## tungstenite (tungsten disulfide) (P6_3/mmc), nearest-neighbor V_{S}–N_{S} pair, 2H polytype, at the measured lattice, charge -1, atom: W with 1 N at 1.99 Å and 4 S at 2.39 to 2.41 Å, 2.0 Å from the defect
HSE06 ΔSCF on r2SCAN geometries results
remark: such values missed their lab check, which had only other elements
core-level W 4f binding-energy shift (relative to the perfect crystal): -0.45 eV

## amorphous phase of In-Ga-Zn-O with 3:1:1 cation stoichiometry, In atom (neighbours O at 2.10, 2.12, 2.13, 2.20 and 2.23 Å; nearest metal Zn at 2.87 Å; 2.47 Å from the defect) at interstitial H (charge +1; as a hydroxyl; nearest metals In at 2.5 Å, Zn at 2.6 Å, In at 2.8 Å, In at 2.8 Å and Zn at 2.8 Å)
r2SCAN results
remark: not checked against measurements; a learned potential made the glass; includes a lasting rearrangement of the glass; without the cell's charged background, about 0.2 eV higher per unit of positive charge; with the core hole its sign may differ
initial-state In 1s binding-energy shift (relative to its element's mean in the defect-free film): 0.31 eV
initial-state In 1s binding-energy shift (relative to the same atom without the defect): 0.23 eV

## gas-phase dissociative ionization e⁻ + Me2NNH2 → CH3N(CH2)NH2 + H⁺ + 2 e⁻, parent molecule: 1,1-dimethylhydrazine
r2SCAN-D4//ωB97X-D3(BJ) results
thermochemical threshold energy at 0 K: 17.34 eV

## an isolated pair of neutral P and V atoms, lowest electronic state found, spin-unrestricted
scalar-relativistic LDA results
remark: unlike r2SCAN's
net number of unpaired spins (0.7 Å apart): 2
net number of unpaired spins (0.8 Å apart): 0.00
net number of unpaired spins (0.9 Å apart): 2
net number of unpaired spins (1 Å apart): 2
net number of unpaired spins (1.1 Å apart): 2
net number of unpaired spins (1.2 Å apart): 2

## monoclinic hafnium oxide, nearest-neighbor Mg_{Hf}–C_{O} pair, minimum-energy configuration at every charge state
r2SCAN results
remark: its two charges lie on unlike sites or axes; not checked against measurements
transition level above valence band (+1/0): 2.60 eV
pressure coefficient of the transition level's height above the valence band (+1/0): 22 meV/GPa
pressure coefficient of the transition level's depth below the conduction band (+1/0): -17 meV/GPa

## amorphous phase of In-Ga-Zn-O with 2:2:1 cation stoichiometry, O atom (bonded to 2 Ga and 2 Zn at 1.92 to 2.13 Å), defect-free, melt-quenched sample 6
r2SCAN results
remark: such values missed their lab check; a learned potential made the glass
quadrupole coupling C_Q of ¹⁷O: -3.30 MHz
field-gradient asymmetry η: 0.76

## amorphous phase of In-Ga-Zn-O with 4:2:3 cation stoichiometry, O atom (bonded to 2 In, 1 Ga and 1 Zn; 3.52 Å from the defect) at interstitial H (charge -1; as a hydroxyl; nearest metals Ga at 2.2 Å, Zn at 2.2 Å, Ga at 2.5 Å, Zn at 2.6 Å and In at 3.1 Å)
LAK on r2SCAN geometries results
remark: such values missed their lab check; a learned potential made the glass; metals trap two of the electrons, and in HSE06 such forms are almost never as stable as charge +1; includes a lasting rearrangement of the glass
quadrupole coupling C_Q of ¹⁷O: 2.48 MHz

## amorphous InGaZnO4 (cooled at 3 K/ps), O atom (bonded to 2 In, 1 Ga and 1 Zn; 3.10 Å from the defect) at an O vacancy (charge 0; the missing O was bonded to 1 In, 1 Ga and 1 Zn; nearest metals Ga at 1.5 Å, Zn at 1.8 Å, In at 1.8 Å, In at 3.4 Å and Zn at 3.4 Å)
HSE06 on r2SCAN geometries results
remark: such values missed their lab check; a learned potential made the glass
quadrupole coupling C_Q of ¹⁷O: -2.89 MHz

## α-cristobalite SiO2(101) with 4.9 single silanols per nm², reaction O-HfCl3* + H2O → O-HfCl2(OH)* + HCl (co-reactant's ligand exchange; following O-H* + HfCl4 → O-HfCl3* + HCl; the grafted Hf is bonded to one O and one OH of the surface), 1.63 nm² cell
rev-vdW-DF2//r2SCAN+rVV10 results
remark: not checked against measurements
adsorption energy before reaction (negative if bound): -0.92 eV
reaction energy (from the separated reactants to the separated products): 0.23 eV
reaction energy (from the separated reactants to the separated products, at the best site found): 0.19 eV
reaction energy (from the separated reactants to the adsorbed products, before desorption): 0.03 eV
desorption energy of the gaseous product: 0.20 eV

## AlH2(hfac) adsorbed on Al-terminated θ-CuAl2(001), hfac: hexafluoroacetylacetonate
rev-vdW-DF2 results
longest C-C bond length within the adsorbate: 1.52 Å
longest C-F bond length within the adsorbate: 1.37 Å

## single Mo atom on freestanding pristine monolayer TaS2 in the 1H phase
RPBE on rev-vdW-DF2 geometries results
remark: not checked against measurements; a trap on the path costs more to leave
barrier to pass through the sheet from where it lands: 2.14 eV

## (3 NH2 + 1 NH3) per 4 top Al atoms on AlN(0001), reaction N-H* + Ru(EtCp)(NC4H4) → N-Ru(NC4H4)* + EtCpH (Ru(EtCp)(NC4H4) = (ethylcyclopentadienyl)(pyrrolyl)ruthenium), 1.00 nm² supercell
rev-vdW-DF2//r2SCAN+rVV10 results
remark: not checked against measurements; the polar slab has an unscreened field
reaction energy (from the separated reactants to the adsorbed products): -0.07 eV

## gas-phase reaction InH2(NHtBu) → InH + tBuNH2
CCSD(T)//PBE0-D3(BJ) results
remark: not checked against measurements
activation enthalpy at 298 K (one step): 189.5 kJ/mol

## bcc Mo symmetric tilt Σ9 (114)/[1-10] GB with S solute, area per solute atom of 0.84 nm²
PBEsol results
remark: only its sign in r2SCAN was checked against measurements
Rice-Wang change in the work of separation per solute atom (negative if embrittling) (solute left where the cleavage finds it): -1.41 eV

## amorphous In-Ga-O with In:Ga = 3:1, O atom (bonded to 4 In; 3.29 Å from the defect) at an O vacancy (charge +2; the missing O was bonded to 3 In; nearest metals In at 2.2 Å, In at 2.3 Å, In at 2.3 Å, In at 3.6 Å and In at 3.6 Å)
LAK on r2SCAN geometries results
remark: such values missed their lab check; a learned potential made the glass
quadrupole coupling C_Q of ¹⁷O: 2.29 MHz

## diamond cubic Si (Fd-3m), C on Si's site next to interstitial Ni, charge 0, Cs symmetry
HSE06 at r2SCAN's lattice results
remark: further local modes may be missing
mean distance from C to 4 Si neighbours (for the defect's C, 64-site cell, one k-point): 2.011 Å

## F–H bond cleavage in adsorbed HF, leaving F* and H*, on Mo3Si(110) with Si termination
harmonic transition-state theory on rev-vdW-DF2 results
remark: this method missed its lab check on barriers
log10 of the forward rate constant in s⁻¹ (200 °C): 9.2
log10 of the forward rate constant in s⁻¹ (300 °C): 9.6
log10 of the forward rate constant in s⁻¹ (400 °C): 9.9
log10 of the backward rate constant in s⁻¹ (300 °C, per site at unit coverages): 1.5
log10 of the reaction probability per collision from the gas (300 °C): -2.5

## wurtzite gallium nitride, nearest-neighbor H_{i}–Ge_{Ga} pair, minimum-energy configuration at every charge state
HSE06 results
remark: not checked against measurements
relaxation volume (charge 0): 1.8 Å³
slope of the formation energy with tensile biaxial strain in the (001) plane (charge 0): -2 meV/%
slope of the formation energy with tensile strain under uniaxial stress along [100] (charge 0, minimum over orientations): -16 meV/%
slope of the formation energy with tensile strain under uniaxial stress along [100] (charge 0, maximum over orientations): 7 meV/%

## anatase titanium dioxide, Se_{O}, growth conditions chosen to minimise the dopant's formation energy, chemical potentials of -0.94 eV (Se) and -3.99 eV (O) referenced to the elements
r2SCAN with HSE06 band edges results
remark: an unsure finite-size correction; not checked against measurements
formation energy with Fermi level at valence band top (charge +6): -11.47 eV

## extra Rh atom adsorbed on the terminating Rh/Si layer of MnP-type RhSi(010), unreconstructed surface
r2SCAN results
remark: not checked against measurements
effective formation energy (against the bulk, stoichiometric crystal at 300 °C): 0.39 eV

## OH-terminated amorphous Al2O3 (7.2 OH nm⁻²), reaction [C6H6N]* + Mo(cht)(CO)3 → [C6H6N]Mo(cht)(CO)2* + CO (Mo(cht)(CO)3 = tricarbonyl(cycloheptatriene)molybdenum) at a full inhibitor layer of aniline (bound by aniline + OH* → C6H6N* + H2O; 4.5 per nm²), less one molecule per cell,, 1.11 nm² supercell
optB88-vdW//r2SCAN+rVV10 results
remark: not checked against measurements; one patch of a glass that a learned potential made; the slab has a lower form
reaction energy (from the separated reactants to the separated products): 0.93 eV

## cubic Al3Lu (Pm-3m), 0.2 atomic percent excess aluminum
PBEsol + dilute-defect thermodynamics results
remark: the same calculation in r2SCAN missed its lab check on diffusion in compounds
effective activation energy at 300 °C of diffusion by the Al vacancy, formation plus migration: 2.66 eV
effective activation energy at 300 °C of diffusion by the Lu antisite-vacancy pair, formation plus migration: 6.39 eV
effective activation energy at 300 °C of diffusion by the Al interstitial, formation plus migration: 1.80 eV

## Ti-substituted Σ5 (310)[001] STGB (Ru site) of CsCl-type RuAl, solute coverage 1.18 atoms/nm²
LAK + Landauer transport results
remark: the same calculation in r2SCAN missed its lab check on pure metals' clean boundaries; may not be converged
specific resistance added to the clean boundary's: 0.010 fΩ m²
specific resistance: 2.58 fΩ m²
mean electron reflection probability: 77.0 %
Landauer conductance per area: 0.2986 ×10¹⁵ S/m²

## gaseous Zr(OiPr), name: isopropoxozirconium
ωB97M-V//ωB97X-D3(BJ) results
remark: not checked against measurements
vertical ionization energy: 5.95 eV
adiabatic ionization energy: 5.90 eV
vertical electron affinity: 0.18 eV
adiabatic electron affinity: 0.33 eV
anion vertical detachment energy: 0.46 eV

## SiCl4 surface species on tetragonal MoSi2(110) with Mo and Si in the outermost layer
detailed balance with unit sticking on optB88-vdW//rev-vdW-DF2 results
remark: the same calculation in rev-vdW-DF2 missed its lab check on binding energies
log10 of the desorption rate constant in s⁻¹ (200 °C): -3.3
log10 of the desorption rate constant in s⁻¹ (300 °C): -0.1
log10 of the desorption rate constant in s⁻¹ (400 °C): 2.2

## Σ3 (112)[1-10] symmetric tilt grain boundary in fcc Ir
RPBE results
remark: not checked against measurements
work of separation: 4.06 J/m²

## outward diffusion of O at the Si-terminated C54-TiSi2(111) surface, axes a < b < c, the most weakly bound atom of an adsorbed layer of 4.4 O atoms/nm² (3 per cell), with the others left on the surface, from its most stable site up to 2.15 Å deep to that on the surface
rev-vdW-DF2 results
remark: not checked against measurements; the clean surface is partly reconstructed; metastable, as a structure with a displaced host atom lies lower
overall barrier (without zero-point energy): 0.14 eV
zero-point correction to the barrier: -0.02 eV
rate prefactor (300 °C): 8.1e+12 s⁻¹

## electron-attachment-induced cleavage of vapor-phase CH2Cl2 into neutral CH2Cl and the atomic chlorine anion
CCSD(T)//ωB97X-D3(BJ) results
remark: not checked against measurements
thermochemical threshold energy at 0 K: -0.21 eV

## B–Pb pair (neutral atoms, isolated), minimum-energy electronic state among those found
scalar-relativistic r2SCAN results
highest occupied orbital energy (0.5 Å apart): -6.60 eV
highest occupied orbital energy (0.6 Å apart): -5.64 eV
highest occupied orbital energy (0.7 Å apart): -5.59 eV
highest occupied orbital energy (0.8 Å apart): -5.72 eV
highest occupied orbital energy (0.9 Å apart): -5.86 eV
highest occupied orbital energy (1 Å apart): -5.96 eV

## dissociation of gaseous RhS into Rh and S atoms
PBE0-D3(BJ)//ωB97X-D3(BJ) results
remark: not checked against measurements; a ground state's spin is unsure; an atom's spin-orbit lowering may be too small
bond dissociation energy at 0 K: 3.55 eV

## gaseous TiH
ωB97M(2)//PBE0-D3(BJ) results
energy of the broken-symmetry doublet relative to the quartet: 39.8 kJ/mol

## Si–Ir pair (neutral atoms, isolated), lowest state identified, atoms colliding head-on, vs. initial relative kinetic energy
scalar-relativistic ωB97M-V results
remark: not checked against measurements
distance of closest approach (at 1000 eV): 0.571 Å
distance of closest approach (at 3000 eV): 0.3998 Å